[PBE] gaspéite (NiCO3), (10-10)-layered antiferromagnetic order: magnetization M = 0.00 μB/atom
[HSE06@PBE] Ga4TeSeS2, sheet (remark: doubtful): VBM depth below vacuum = 5.75 eV